Simulation summary

Within r2SCAN shifted to the HSE06 gap, Gd10S19 (P42/n) is found to have a RI (long-wavelength limit) of 2.86, a high-frequency dielectric constant of 8.15, a refractive index at 589 nm of 3.25, a zero-frequency electronic birefringence Δn(0) of 0.251, a Δn(589 nm) of 0.479 and a direct absorption onset at α = 1 μm⁻¹ of 2.18 eV.
Ca2RhCu3 (R-3m) was studied in r2SCAN, where its ħω_p equals 4.07 eV, its root mean square (RMS) electron velocity on the Fermi surface equals 5.83 ×10⁵ m/s, its figure of merit ρ_0λ equals 18.0 ×10⁻¹⁶ Ω m², its ħω_p,min equals 4.05 eV, its max. plasma freq. equals 4.10 eV and its resistivity × MFP along the best axis equals 17.2 ×10⁻¹⁶ Ω m².
Within r2SCAN, WMo3 (Fm-3m) is found to have a W 5d partial density of states at the Fermi level per eV per W atom of 0.36 and a Mo 4d partial density of states at the Fermi level per eV per Mo atom of 0.51.
Within r2SCAN, Ba2AlTe3O12 (R-3m) is found to have a spectral reflectance R(λ) at 450 nm of 10 %, a spectral reflectance R(λ) at 550 nm of 8 %, a spectral reflectance R(λ) at 633 nm of 6 % and a spectral reflectance R(λ) at 650 nm of 5 %.
Within HSE06, YBi3Te6 (P21/m) is found to have a calculated electronic band gap of 1.01 eV.
Within r2SCAN, Y6SnSe2S3 (C2/m) is found to have a ⟨V_Bader⟩(Y) of 16.0 Å3, a ⟨V_Bader⟩(Sn) of 38.2 Å3, a ⟨V_Bader⟩(Se) of 32.1 Å3 and a ⟨V_Bader⟩(S) of 28.0 Å3.
PrPd2Ga (Pnma) was studied in r2SCAN, where its interband contribution to ε_2 at 3 eV equals 12 and its interband contribution to ε_2 at 5 eV equals 6.6.
Within r2SCAN+rVV10, C3H8N2O (P21/c) is found to have a m*_DOS (electrons) of 2.3 mₑ, an effective density of states at the conduction band edge at 300 K of 8.7e+19 cm⁻³, a splitting between the lowest and second-lowest conduction bands of 0.54 eV, a m_h of 15 mₑ, a hole DOS effective mass of 21 mₑ and an effective density of states in the valence band at 300 K of 2.4e+21 cm⁻³.